| Formula | Space group | System | Functional | Remark | Result |
|---|---|---|---|---|---|
| reaction TiCpCl3* + H* → TiCl3* + CpH* on Al-terminated γ-TiAl(110) precovered with 6.6 H per nm² | - | 1.37 nm² of surface per periodic cell | r2SCAN+rVV10//rev-vdW-DF2 | the same calculation in rev-vdW-DF2 missed its lab check on clean surfaces' barriers; the energy of spin polarization is rev-vdW-DF2's; the layer rearranges into a lower form than its reference; the clean surface's value is doubtful; the slab's lower magnetic state isn't used; it binds differently on the clean surface | energy of the transition state less that on the clean surface, both relative to the gas -0.09 eV |
| amorphous Ga-Zn oxide (Ga:Zn = 1:1) | - | Zn atom (bonded to 4 O; 2.68 Å from the defect) at an O vacancy holding one H (charge -1; as H on metal; the missing O was bonded to 1 Ga and 3 Zn; nearest metals Ga at 1.8 Å, Zn at 2.6 Å, Zn at 2.6 Å, Zn at 2.7 Å and Ga at 2.8 Å) | LAK on r2SCAN geometries | such values missed their lab check; a learned potential made the glass; metals trap two of the electrons; includes a lasting rearrangement of the glass | quadrupole coupling C_Q of ⁶⁷Zn 31.1 MHz |
| monoclinic ZrO2 | - | Se incorporated on the O sublattice, charge +1, spin 1/2, on the O site with 3 Zr at a mean 2.09 Å, about C1 symmetry, nucleus: O with 3 Zr at 2.06 to 2.27 Å, 2.42 Å from the atom with the most spin | DD-PBE0 on HSE06 geometries | this charge is never the stable one | isotropic ¹⁷O hyperfine coupling a -45.0 MHz; axial ¹⁷O hyperfine coupling b (A∥ = a + 2b) -36.5 MHz; quadrupole coupling eQVzz/h of ¹⁷O -2.18 MHz; net spin on the atom (in its Voronoi cell) 0.221 electrons |
| non-crystalline In-Zn oxide of metal composition In:Zn = 1:1 | - | In atom (bonded to 5 O and 1 H; to 5 O without the defect; 2.21 Å from the defect) at an O vacancy holding one H (charge +1; as H on metal; the missing O was bonded to 1 In and 2 Zn; nearest metals Zn at 1.7 Å, Zn at 1.9 Å, In at 2.2 Å, Zn at 3.3 Å and Zn at 3.5 Å) | r²SCAN | not checked against measurements; a learned potential made the glass; without the cell's charged background, about 0.2 eV higher per unit of positive charge; with the core hole its sign may differ | initial-state In 1s binding-energy shift (relative to its element's mean in the defect-free film) 0.66 eV; initial-state In 1s binding-energy shift (relative to the same atom without the defect) 0.68 eV |
| H/Ge(111) at a coverage of one H on every top-layer Ge atom | - | etch step (*Ge)SiH2F + HF(g) → *GeH + SiH2F2(g) (HF breaking the last Si-Ge back bond), computational cell spanning 1.25 nm² in the surface plane | HSE06-D3(BJ)//r2SCAN+rVV10 with a CCSD(T) cluster correction | r2SCAN+rVV10 missed its lab check on barriers | activation barrier (from the adsorbed state) 1.71 eV; transition-state energy (relative to the separated reactants) 1.44 eV; reverse barrier (from the adsorbed products) 2.73 eV |
| Si2CN4 | Aea2 | Zn on C's site | DD-RSH-CAM | - | distance from the Zn atom to its nearest neighbour, N (charge -1) 1.78 Å; displacement of the Zn atom from the lattice site (charge -1) 0.68 Å; distance from the Zn atom to its nearest neighbour, N (charge -2) 1.73 Å; displacement of the Zn atom from the lattice site (charge -2) 0.71 Å; distance from the Zn atom to its nearest neighbour, N (charge -4) 1.73 Å; displacement of the Zn atom from the lattice site (charge -4) 0.72 Å |
| SiCl4 adsorbed on Si-terminated NiSi2(111) precovered with 15.6 Si per nm² | - | 1.15 nm² cell | r2SCAN+rVV10//rev-vdW-DF2 | the same calculation in rev-vdW-DF2 missed its lab check on clean surfaces | adsorption energy (negative if bound) -0.37 eV; change in adsorption energy from the clean surface (positive if weaker) 0.05 eV |
| reaction Ti(CH3CH(CH3)O)4* + H* → Ti(CH3CH(CH3)O)3* + CH3CH(CH3)OH* on Si-terminated C54-TiSi2(111) precovered with 13.2 H per nm² | - | 1.82 nm² of surface per periodic cell | optB88-vdW//rev-vdW-DF2 | the same calculation in rev-vdW-DF2 missed its lab check on clean surfaces' barriers; the surface itself rearranges; the layer rearranges into a lower form than its reference; the layer has a lower arrangement that the search missed; the layer rearranges into a higher form than its reference, and a lower one may exist; the search may have missed a lower arrangement of the layer; may include a further rebuilding of the surface; the barrier may be too low, as DFT didn't follow the whole path | activation barrier from the separately adsorbed reactants 1.76 eV |
| amorphous InGaZnO4 | - | O atom (neighbours Ga at 1.90 Å (which has 4 O), Zn at 1.93 Å (3 O), Zn at 2.14 Å (4 O), In at 2.19 Å (5 O)), pristine, quenched model 1, 1 eV broadening, energies calibrated against the measured ZnO peak | r2SCAN with half a core hole | not checked against measurements; a learned potential made the glass | peak cross-section of the O K-edge absorption (1st of 3 peaks) 1.60 Mb; peak cross-section of the O K-edge absorption (2nd of 3 peaks) 0.61 Mb; peak cross-section of the O K-edge absorption (3rd of 3 peaks) 0.57 Mb |
| HfO2 | Pca2_1 | N incorporated on the O sublattice neighboring Sc incorporated on the Hf sublattice, charge +3, spin 1/2, on the O site with 3 Hf at a mean 2.10 Å, about C1 symmetry, nucleus: O with 4 Hf at 2.11 to 2.34 Å, 3.61 Å from the atom with the most spin | r2SCAN on HSE06 geometries | the electron may be partly the host's own; in a test radical the isotropic part was over 25% off the all-electron value | isotropic ¹⁷O hyperfine coupling a -4.05 MHz; axial ¹⁷O hyperfine coupling b (A∥ = a + 2b) -1.85 MHz |
| bixbyite In2O3 | Ia-3 | Si incorporated on the In sublattice neighboring a vacancy on the O sublattice, charge +3, C1 symmetry, atom: the defect's Si, with 4 O as neighbours | r²SCAN | - | on-site force constant (stiffest axis, with all other atoms held) 40.0 eV/Å²; on-site force constant (middle axis, with all other atoms held) 36.7 eV/Å²; on-site force constant (softest axis, with all other atoms held) 26.9 eV/Å² |
| 4H-SiC | - | P incorporated on the C sublattice neighboring vanadium incorporated on the Si sublattice, 4H polytype, charge +1, spin 1/2, on the quasi-cubic site of C and the quasi-cubic site of Si, about Cs symmetry, nucleus: V with 4 C at 1.89 to 2.40 Å, 1 P at 2.31 Å and 1 Si at 2.63 Å, part of the defect and with the most spin | HSE06 | transition-metal guests' couplings missed their lab check; the orbital term is left out, and may be large | principal ⁵¹V hyperfine value (smallest in size) -3.29 MHz; principal ⁵¹V hyperfine value (middle in size) -3.75 MHz; principal ⁵¹V hyperfine value (largest in size) -269 MHz; core-polarization part of the isotropic ⁵¹V hyperfine coupling -239 MHz |
| the aqueous cleavage of the Ti-O bond of Ti(OH)3-OTi(OH)3 (a cluster model of TiO2) by HO2⁻ (keeping its O-O bond) | - | 3 further explicit waters, etchant at 1 mol/L, a path on which the metal first binds the new group | ωB97M-V/SMD//B3LYP-D4 | this method missed its lab check; the change with temperature is unreliable; the metal has fewer neighbors than in many solids, so may react far more easily than its film; the metal may hold too few waters; ωB97M-V's barriers on metals are below measured ones; forms with a further bridge, which can be much lower, were left out | Gibbs energy barrier at 80 °C (largest rise from the reactants or any minimum reached first) 33.2 kJ/mol; log10 of the Eyring rate per bond in s⁻¹ (80 °C, 1 mol/L of etchant) 8.0 |
| zinc-blende GaAs | F-43m | C incorporated on the As sublattice neighboring antisite Ga on the As sublattice, charge -1, atom: C with 4 Ga at 2.00 to 2.07 Å, part of the defect | PBEsol ΔSCF on r2SCAN geometries | such values missed their lab check; one k-point can split like atoms by about 0.3 eV; less sure, as charge may have moved towards the hole | core-level C 1s binding-energy shift (relative to C on As's site at charge -1) 0.09 eV |
| amorphous 1:3:2 indium-gallium-zinc oxide | - | In atom (neighbours O at 2.07, 2.13, 2.16, 2.17 and 2.22 Å; nearest metal Ga at 2.97 Å; 5.39 Å from the defect) at an O vacancy with one H 3.9 Å away (charge 0; as H on metal; the missing O was bonded to 2 Ga and 1 Zn; the metals nearest to the vacant site are Zn at 1.4 Å, Ga at 1.9 Å, Ga at 2.3 Å, Zn at 3.1 Å and Zn at 3.7 Å) | LAK on r2SCAN geometries | a learned potential made the glass; this form is never the stable one in HSE06 | net s spin on the atom (in its PAW sphere) 0.001 electrons; net p spin on the atom (in its PAW sphere) 0.001 electrons; net d spin on the atom (in its PAW sphere) 0.001 electrons |
| VSi2 | P6_222 | freestanding 1.9 nm (0001) film, 9-layer slab | PBEsol on rescaled r2SCAN geometries | this method missed its lab check on elements' work functions | work function 4.16 eV |
| the reaction Al(C2H5)3* + Ti(CH3)Cl3* → Al(C2H5)3Cl* + Ti(CH3)Cl2* on Al-terminated Al3Ti(110) | - | - | harmonic transition-state theory on rev-vdW-DF2 | this method missed its lab check on barriers; the path's real top is probably higher; only an estimate, as no saddle converged; a reactant or product has no intact minimum | log10 of the backward rate constant in s⁻¹ (300 °C, per site at unit coverages) 6.4 |
| the reaction Ru(chd)(CO)3* → Ru(CO)3* + chd* on Ru(10-15) precovered with 11.8 H per nm² | - | 1.69 nm² cell, chd: 1,3-cyclohexadiene | RPBE//rev-vdW-DF2 | the clean surface was searched harder than the layer; DFT didn't follow the whole path; it binds differently on the clean surface; the clean surface's value is doubtful | energy of the transition state less that on the clean surface, both relative to the gas 2.18 eV |
| MgO | Fm-3m | Pd incorporated on the Mg sublattice, defects of charge +2 at 1 × 10²⁰ cm⁻³, no scattering by free electrons or holes | PBEsol (partly with r2SCAN force constants) + T-matrix and Boltzmann transport | the same calculation in r2SCAN missed its lab check on dopants that give free carriers; the defect's scattering is probably a little low | lattice thermal conductivity at 300 K (with only the defect's force-constant change) 47.0 W/(m K) |
| non-crystalline In-Zn oxide of metal composition In:Zn = 2:1 | - | In atom (bonded to 6 O; 2.90 Å from the defect) at interstitial H (charge +1; as a hydroxyl; nearest metals In at 2.6 Å, In at 2.7 Å, In at 2.7 Å, Zn at 2.8 Å and In at 2.9 Å) | r²SCAN | not checked against measurements; a learned potential made the glass; includes a lasting rearrangement of the glass; without the cell's charged background, about 0.2 eV higher per unit of positive charge; with the core hole its sign may differ | initial-state In 1s binding-energy shift (relative to its element's mean in the defect-free film) -0.58 eV; initial-state In 1s binding-energy shift (relative to the same atom without the defect) -0.13 eV |
| pristine bixbyite-type Y2O3(111) | - | surface O atom (bonded to 3 Y, and to Mo of the adsorbate; 0.1 Å above the adsorbate-free surface's top heavy atom) beside intact adsorbed MoO2Cl2, surface coverage 0.52 nm⁻² | r2SCAN ΔSCF on r2SCAN+rVV10 geometries | its lab check passed, but had no case like this; partly dissociated, with a bond stretched by over 18%; at best metastable, as a reacted form is lower | core-level O 1s binding energy (from the vacuum level of the adsorbate-free surface, calibrated to one measured line) 535.88 eV; core-level O 1s binding-energy shift (relative to the substrate's own line) 2.07 eV; initial-state part of the O 1s shift (relative to the substrate's own line) 2.14 eV; final-state (screening) part of the O 1s shift (relative to the substrate's own line) -0.07 eV |
| the aqueous cleavage of the Si-Si bond of SiF3-SiH3 (a cluster model of silicon) by F⁻ with NH4⁺ | - | 3 further explicit waters, etchant at 1 mol/L, its parts already together, associative path | r2SCAN-D4/SMD//B3LYP-D4 | this method missed its lab check | Gibbs energy of the reactant complex relative to the separated reactants (25 °C) 26.7 kJ/mol; Gibbs energy of the first intermediate relative to the separated reactants (adduct, 25 °C) -26.4 kJ/mol; Gibbs energy of the second transition state relative to the separated reactants (Si-O forms, 25 °C) -0.2 kJ/mol; Gibbs energy of the second intermediate relative to the separated reactants (adduct, 25 °C) -5.7 kJ/mol; Gibbs energy of the third transition state relative to the separated reactants (Si-Si breaks, 25 °C) 50.5 kJ/mol; Gibbs energy of the third intermediate relative to the separated reactants (with the bond broken and a new group on the center, 25 °C) 29.3 kJ/mol |
| wurtzite GaN | - | Sc incorporated on the Ga sublattice neighboring Zn incorporated on the Ga sublattice, charge -1, atom: Sc with 4 N at 2.03 to 2.07 Å, part of the defect | r2SCAN ΔSCF | such values missed their lab check, which had only other elements | core-level Sc 2p binding-energy shift (relative to Sc on Ga's site at charge 0) -0.55 eV; initial-state part of the Sc 2p shift (relative to Sc on Ga's site at charge 0) -0.53 eV; final-state (screening) part of the Sc 2p shift (relative to Sc on Ga's site at charge 0) -0.02 eV |
| Ni2Al3 | P-3m1 | Cu on Ni's site, rich limits set by the pure elements or spontaneous vacancies, ignoring other compounds | PBEsol on r2SCAN geometries | not checked against measurements | solution energy (Ni-rich, Cu from bulk Cu) 0.82 eV; solution energy (Al-rich, Cu from bulk Cu) -0.73 eV |